DFT results

- wurtzite ZnO, V_Zn center, charge +1, spin 3/2, about C3v symmetry, nucleus: O with 4 Zn at 1.95 to 1.98 Å, 3.04 Å from the atom with the most spin, mean of 6 alike: r2SCAN on HSE06 geometries (remark: in a test radical the isotropic part was over 25% off the all-electron value) isotropic ¹⁷O hyperfine coupling a -1.34 MHz, axial ¹⁷O hyperfine coupling b (A∥ = a + 2b) -2.24 MHz
- monoclinic HfO₂, F_O center, 3-fold Hf-coordinated O site, mean distance 2.08 Å, total magnetic moment 0 μB for q = +1 and 1 μB for q = 0: HISS mass-weighted displacement ΔQ between the charge states (+1/0) 2.44 amu^½ Å, largest displacement of an atom between the charge states (+1/0) 0.20 Å
- Mo(NH)(OH)* → Mo(OH)* + NH* on the Mo/N-terminated β-Mo₂N(001) surface: optB88-vdW//rev-vdW-DF2 (remark: the same calculation in rev-vdW-DF2 missed its lab check) activation barrier from the adsorbed reactant 1.42 eV
- (0001) face of bare cobalt, ordered monolayer of the alkyne C10H18 (R-C≡CH → RCC* + ½ H2, R = octyl), 1-molecule cell, 3.81 molecules/nm²: rev-vdW-DF2 (remark: this kind of calculation missed its lab check) monolayer thickness (from the uncoated surface's top atom to the molecules', not counting H) 8.4 Å
- Cl at the Σ17 [001] (530) STGB in Mo (bcc), taking the place of molybdenum atoms, 1.15 solute atoms per square nanometre: DFT-r2SCAN shortest Cl-Mo distance 2.40 Å, Bader charge of the Cl solute -0.84 e, expansion normal to the boundary, relative to the clean one 0.00 Å
- bixbyite In₂O₃ in Ia3̄, Ni_In center, charge 0, spin 1/2, on the In site with 6 O at a mean 2.18 Å, about Ci symmetry, nucleus: Ni with 6 O at 1.96 to 2.18 Å, part of the defect and with the most spin: DD-PBE0 on HSE06 geometries (remark: not checked against measurements) quadrupole coupling eQVzz/h of ⁶¹Ni -34.0 MHz
- monoclinic ZrO2 in P21/c, Hg on Zr's site, net spin 0 μB at charge 0 and 1 μB at charge -1, in a metastable form at charge 0: DFT-r2SCAN (remark: one charge is never the lowest (negative U); this method missed its lab check) transition level above valence band (0/-1) 0.39 eV, transition level below conduction band (0/-1) 3.76 eV
- shorted metal/GaN/metal structure ((0001)-oriented wurtzite film, Ru(0001) electrodes), 8 cation planes thick, hcp Ru strained to fit the film, abrupt single-domain model: PBEsol on r2SCAN+rVV10 geometries (remark: the same calculation in r2SCAN+rVV10 missed its lab check; includes any change in the interface's bonding) change in the electron barrier on polarization switching (pointing away from the electrode minus toward it) -0.53 eV
- SiHMe3 adsorbed on bare InP(110), adsorbed as the whole molecule, 0.68 per square nanometre: ωB97M-V//r2SCAN+rVV10 (remark: the same calculation in r2SCAN+rVV10 missed its lab check) adsorption energy (negative if bound) -0.74 eV
- w-AlN, C_N–Ge_Al complex, ground-state configuration in each charge state: DFT-HSE06 (remark: not checked against measurements) lowest principal value of the elastic dipole (positive if it expands the crystal) (charge +1, Fermi level at the valence band top) 2.9 eV, middle principal value of the elastic dipole (positive if it expands the crystal) (charge +1, Fermi level at the valence band top) 4.0 eV, highest principal value of the elastic dipole (positive if it expands the crystal) (charge +1, Fermi level at the valence band top) 9.3 eV
- N_Sc in Al₃Sc(111) (Al/Sc-terminated, site depth 0.2 Å), N shifts off the site during geometry optimization: r2SCAN+rVV10 on rescaled rev-vdW-DF2 geometries (remark: the same calculation in rev-vdW-DF2 missed its lab check on pure metals; run without spin, though it may be magnetic; metastable, as a structure with a displaced host atom lies lower) substitution energy (N taken from gaseous NH3 minus 3/2 H2, Sc returned to solid Sc) 2.19 eV, segregation energy (from the like site 4.9 Å deep, negative if this site is favored) -0.37 eV
- wurtzite GaN with Y on 8.33% of the cation sites, (0001) film at -1% biaxial strain, one quasi-random Ga44Y4N48 cell, single domain: DFT (LDA) (remark: not checked against measurements) piezoelectric constant e33 1.00 C/m², piezoelectric constant e31 -0.62 C/m², piezoelectric constant e15 -0.40 C/m², piezoelectric constant e31,f of a clamped film -0.96 C/m²
- nonpolar orthorhombic Pbcn HfO₂ co-doped with 3.12% Al on the cation sublattice and 1.56% F on the anion sublattice, unstressed, disorder represented by a single Hf₃₁AlO₆₃F quasirandom cell: r2SCAN+rVV10 effective coordination number of Al 5.7, mean bond length of Al 1.931 Å, effective coordination number of Hf 5.8, mean bond length of Hf 2.079 Å, effective coordination number of O 2.9, mean bond length of O 2.072 Å
- the gas-phase dissociative ionization e⁻ + RhF2(OH) → RhF2 + OH⁺ + 2 e⁻: ωB97M-V//ωB97X-D3(BJ) (remark: not checked against measurements) thermochemical threshold energy at 0 K 14.79 eV
- amorphous In-Ga-Zn-O (In:Ga:Zn = 1:3:2), O atom (bonded to 1 In, 1 Ga and 3 Zn; 3.98 Å from the defect) at interstitial H (charge -1; as H on metal; nearest metals In at 1.7 Å, Zn at 1.9 Å, Ga at 2.3 Å, Ga at 2.9 Å and In at 3.3 Å): DFT-r2SCAN (remark: such values missed their lab check; a learned potential made the glass; usually not the lowest form at this charge) quadrupole coupling C_Q of ¹⁷O 1.78 MHz, field-gradient asymmetry η 0.35
- strained Si(001)-2x1:H (+1.5% in-plane, negative for compression), reaction H* + H* → H2(g) (recombinative desorption; both atoms leave one Si atom) with both atoms from the first of two neighbouring top atoms that aren't dimerised (SiH-H and SiH-H), cell cross-section 2.44 nm² parallel to the surface: ωB97M-V//r2SCAN+rVV10 (remark: not checked against measurements) reaction energy (to the separated products) 1.94 eV, reaction energy (to the adsorbed products, before desorption) 2.04 eV